Computed values

## ZrCl4/WC(0001) (W-terminated, clean), coverage 1.14 per nm², reacted: split into ZrCl2 (on W) and 2 × Cl (on W), 2 Zr-Cl bonds opened
r²SCAN+rVV10 results
remark: this method missed its lab check; other products may be lower
reactive adsorption energy from the gas (negative if exothermic): -3.49 eV

## HZO [Pc, No. 7], N_O-Sr_Hf pair, polar orthorhombic phase, Hf and Zr in alternate (001) planes, charge 0, spin 1/2, on the O site with 2 Hf and 1 Zr at a mean 2.11 Å, about C1 symmetry, nucleus: O with 2 Hf at 1.99 to 2.18 Å and 1 Zr at 2.12 Å, 2.72 Å from the atom with the most spin
DFT-HSE06 results
principal ¹⁷O hyperfine value (smallest in size): -3.43 MHz
principal ¹⁷O hyperfine value (middle in size): -3.53 MHz
principal ¹⁷O hyperfine value (largest in size): -13.4 MHz
core-polarization part of the isotropic ¹⁷O hyperfine coupling: 2.48 MHz

## bare (100) face of MgO, C atom (in a molecule with no bond to the surface; bonded to 2 H and 2 C; one of 2 alike) of intact adsorbed Ru(EtCp)2, surface coverage 0.71 nm⁻²
r²SCAN+rVV10 results
shortest bond length C-H: 1.09 Å
longest bond length C-H: 1.10 Å
shortest bond length C-C: 1.50 Å
longest bond length C-C: 1.52 Å
height above the adsorbate-free surface's top heavy atom: 4.5 Å

## rutile SnO2 [P42/mnm], In on Sn's site next to In on Sn's site, charge +1, spin 3/2, about C1 symmetry, nucleus: Sn with 6 O at 2.01 to 2.17 Å, 3.79 Å from the atom with the most spin
PBEsol on HSE06 geometries results
remark: a lower, rearranged state exists; a state with opposed spins is lower; the ground state is unsure; not a gapped ground state in this method; the isotropic part lacks core polarization
isotropic ¹¹⁹Sn hyperfine coupling a: 52.5 MHz
axial ¹¹⁹Sn hyperfine coupling b (A∥ = a + 2b): 1.16 MHz

## baddeleyite (zirconia), O_i-O_i pair, charge -2, C1 symmetry, atom: the other of the defect's two O, with 1 O and 3 Zr as neighbours
DFT-r2SCAN results
on-site force constant (stiffest axis, with all other atoms held): 31.2 eV/Å²
on-site force constant (middle axis, with all other atoms held): 18.3 eV/Å²
on-site force constant (softest axis, with all other atoms held): 12.4 eV/Å²

## alpha-cristobalite SiO2 (101) surface, single silanol coverage 4.9 /nm², reaction O-WF5* + AlEt3 → O-WEtF4* + AlEt2F (ligand swap with a co-reactant; following O-H* + WF6 → O-WF5* + HF; the grafted W is bonded to one O of the surface), 1.63 nm² supercell
transition-state theory on HSE06-D3(BJ)//r²SCAN+rVV10 with a ωB97M-V cluster correction results
remark: not checked against measurements; the products lie above the transition state
log10 of the rate constant of crossing the barrier in s⁻¹ (from the adsorbed state, 100 °C): 3.1
log10 of the rate constant of crossing the barrier in s⁻¹ (from the adsorbed state, 200 °C): 4.9
log10 of the rate constant of crossing the barrier in s⁻¹ (from the adsorbed state, 300 °C): 6.1
log10 of the rate constant of crossing the barrier in s⁻¹ (from the adsorbed state, 400 °C): 7.0

## sapphire (alumina), Mg_Al-Y_Al pair, charge +1, spin 1, about C1 symmetry, nucleus: Y with 8 O at 2.07 to 3.04 Å, part of the defect, 3.11 Å from the atom with the most spin
r²SCAN on HSE06 geometries results
net spin on the atom (in its Voronoi cell): 0.014 electrons

## diamond (carbon), Al_C-H_i pair, overall spin moment 1 μB when the defect charge is -1, 0 μB when it is -2
DFT-HSE06 results
remark: the pair isn't bound at some charges; such values missed their lab check
emission width at 0 K (hole capture at charge -2): 0.27 eV

## titanium disilicide [Fddd, No. 70], randomly placed Mg atoms on Ti sites, concentration 36% on the titanium sublattice, 11.9 per 100 sites overall, frozen ions, orientationally averaged
LDA + Kubo-Greenwood on PBEsol geometries results
residual resistivity: 108 μΩ cm
residual resistivity per defect concentration: 9.1 μΩ cm per % of sites

## polar orthorhombic (Pca21) Hf0.5Zr0.5O2 with Al on 3.12% of the cation sites and P on 3.12% of the cation sites, stress-free, one quasi-random Hf15Zr15AlPO64 cell, uniform polarization reversal with oxygen crossing the cation planes, through Pbcm
DFT-r2SCAN results
remark: the same calculation in r2SCAN+rVV10 missed its lab check; real films switch at far lower fields
intrinsic coercive field from the path's steepest slope (forward): 29.5 MV/cm
intrinsic coercive field from the path's steepest slope (backward): 27.5 MV/cm

## bare Ru(0001), band of the C-H stretch of CH3 bonded to N (the higher in wavenumber of 2 such; 2 modes per cell) at the reacting site before the step SiMe3* → SiMe2* + Me* (earlier: SiMe3(NMe2) dissociates at its bond to NMe2), 1.0 nm² cell
DFT-PBEsol results
remark: not checked against measurements
infrared intensity (per cell, field normal to the surface): 36 km/mol

## V_O filled by one H in amorphous In-Mg-O, In:Mg = 5:1
DD-PBE0 results
remark: a learned potential made the glass; not checked against measurements
standard deviation over sites of the reaction energy per H of filling the vacancy from H2 gas (charge 0 when empty and +1 when filled, Fermi level at the conduction band minimum): 0.24 eV
standard deviation over sites of the reaction energy per H of filling the vacancy from H2 gas (charge +2 when empty and +1 when filled, Fermi level at the conduction band minimum): 0.47 eV

## first intermediate in the aqueous cleavage of the Si-Si bond of SiH2(OH)-SiH3 (a cluster model of silicon) by HF2⁻ with NH4⁺, 3 further explicit waters, etchant at 1 mol/L, its parts already together, associative path; at this point: adduct
B3LYP-D4/C-PCM results
Si-Si distance (bond to the leaving group): 2.353 Å
Si-F distance (new bond): 1.717 Å
angle between the new bond and the bond to the leaving group: 97 degrees

## amorphous ternary oxide containing gallium and zinc in a mole ratio of 2 to 1, Zn atom (bonded to 4 O; 3.78 Å from the defect) at interstitial H (charge -1; as H on metal; nearest metals Ga at 1.6 Å, Ga at 3.3 Å, Ga at 3.4 Å, Ga at 3.5 Å and Ga at 3.5 Å)
DFT-r2SCAN results
remark: not checked against measurements; a learned potential made the glass; usually not the lowest form at this charge; without the cell's charged background, about 0.2 eV higher per unit of positive charge; with the core hole its sign may differ
initial-state Zn 1s binding-energy shift (relative to its element's mean in the defect-free film): 0.17 eV
initial-state Zn 1s binding-energy shift (relative to the same atom without the defect): 0.04 eV

## reaction Ni(acac)2* → Ni(acac)* + acac* on Ni/Si-terminated NiSi(111) precovered with 3.9 CH3 per nm², 1.54 nm² cell, acac: acetylacetonate
harmonic transition-state theory on optB88-vdW//rev-vdW-DF2 results
remark: the same calculation in rev-vdW-DF2 missed its lab check on clean surfaces' barriers; the path may rise further; a lower path may have been missed; only an estimate, as no saddle converged; may be too fast, as any rise to the separated fragments isn't counted; DFT didn't follow the whole path
log10 of the forward rate constant in s⁻¹ (200 °C): 10.3
log10 of the forward rate constant in s⁻¹ (300 °C): 10.9
log10 of the forward rate constant in s⁻¹ (400 °C): 11.3

## LaCu2Si2 [I4/mmm, No. 139], single-crystalline, (110) top surface, I ∥ [1-11], specularity parameter p = 0 at all surfaces
r²SCAN + a Boltzmann size-effect model results
remark: not checked against measurements; its bulk resistivity comes from a calculation that missed its lab check
thin-film resistivity at 295 K (5 nm thick): 24.2 μΩ cm
thin-film resistivity at 295 K (10 nm thick): 18.6 μΩ cm
thin-film resistivity at 295 K (20 nm thick): 15.5 μΩ cm

## single Ta adatom on monolayer WSe2 under 1.5% of biaxial tension
rev-vdW-DF2 results
remark: the same calculation in r2SCAN+rVV10 missed its lab check on barriers; a closer site of lower spin may have been missed; the adatom is metastable, as it's lower once it enters or rearranges the surface; it may sink or react before it hops
hopping diffusion barrier in the easiest direction: 0.686 eV

## gaseous Zr(OMe)3(NHMe2), name: (dimethylamine)trimethoxozirconium
ωB97M-V//ωB97X-D3(BJ) results
remark: not checked against measurements
adiabatic ionization energy: 4.14 eV

## monoclinic gallium oxide, Ca_Ga-Mg_Ga pair, lowest-energy structure taken separately for each charge
DD-r²SCAN results
remark: the pair may not be bound; not checked against measurements
relaxation volume (charge -1, Fermi level at the valence band top): 16.8 Å³
relaxation volume (charge -1, Fermi level at the conduction band bottom): 9.7 Å³

## Pca2₁ ZrO2 with 6.25% La on cation sites, compensated by vacancies on 1.56% of O sites, in-plane lattice fixed to the polar phase's (001) plane at -1% biaxial strain, most stable orientation of this phase, one Zr30La2O63 special quasirandom structure
r²SCAN+rVV10 results
volume per cation site: 34.11 Å³
mean in-plane stress (positive if tensile): -4.2 GPa

## the gas-phase dissociative ionization e⁻ + ZnCl(NC4H8) → ZnCl + NC4H8⁺ (rearranged) + 2 e⁻, ligand: pyrrolidino
CCSD(T)//ωB97X-D3(BJ) results
remark: not checked against measurements
thermochemical threshold energy at 0 K: 8.30 eV

## m-hafnium oxide, Nb_Hf-Vac_O pair, charge -1, spin 1, on the O site with 4 Hf at a mean 2.20 Å, about C1 symmetry, nucleus: Nb with 6 O at 2.12 to 2.26 Å, part of the defect and with the most spin
DD-PBE0 on HSE06 geometries results
net spin on the atom (in its Voronoi cell): 1.474 electrons

## wurtzite ZnO doped with Sc (8.33% of cation sites), charge-compensated by cation vacancies (4.17% of cation sites), zero stress, single Zn42Sc4O48 SQS, monodomain state
DFT (LDA) results
remark: the same calculation in r2SCAN+rVV10 missed its lab check; functionals disagree widely
piezoelectric constant d33: 22.6 pm/V
piezoelectric constant d33,f of a clamped film (along c): 11.21 pm/V

## 3-atom W nanocluster on the clean surface of hexagonal La2O3, (0001) orientation, best structure from the search, no reaction with the substrate
DFT-PBEsol results
remark: the same calculation in r2SCAN+rVV10 missed its lab check
binding energy per atom against isolated adatoms (positive if bound): 2.21 eV
energy to detach one atom as an isolated adatom: 3.63 eV
energy per atom relative to the bulk metal: 3.74 eV
binding energy per atom against free atoms (positive if bound): 5.40 eV